DFT results

[BiBr(H2O)7]2+ (solvent: water), triangular dodecahedron, spin multiplicity 1
functional: ωB97M-V/SMD//B3LYP-D4 with no outer waters
Bi partial atomic charge (IAO): 1.68 e
Br ligand charge (IAO): -0.56 e
average intrinsic atomic orbital (IAO) charge per coordinated water molecule: 0.13 e
partial charge on the most positive H atom from intrinsic atomic orbital analysis: 0.434 e